Calculated properties

Na2NbO6Os (#14) by HSE06 -> mean atomic volume 11.4 Å^3/atom